Computed values

Calculations on an ordered In0.4Ga0.2Al0.4As(100) slab [C2] (film 18.5 angstroms in thickness) with DFT-PBEsol yield an ionisation energy of 4.74 eV. Calculations on a neutral As-on-P antisite in AlB3PAs3 [Pm] (32-atom cell) with DFT (r2SCAN) yield an average outward relaxation of the first-neighbor shell around the defect of 0.082 Å and a maximum atomic displacement in the host lattice of 0.084 Å. Calculations on a Pd7Ni5(100) slab [C2/m] (film 5.4 angstroms in thickness) with DFT-PBEsol yield a net magnetization of 0.51 μ_B/atom. Calculations on the S_Cl defect in double perovskite caesium sodium bismuth chloride (1 out of 18) with DFT-PBEsol yield a cell spin magnetic moment of 1 μ_B and a largest atomic spin magnetic moment of 0.655 μ_B.